Computed values

Compound  Symmetry  System  Method  Result
Au5W3  Im-3m  -  optB88-vdW  N(E) within ~0.4 eV of EF 1.105 states/eV per atom
Ni2CoSi6  I4/mmm  (100) surface, 5.7 Å film  DFT (r2SCAN)  N(E) within ~0.2 eV of EF 0.494 states/eV per atom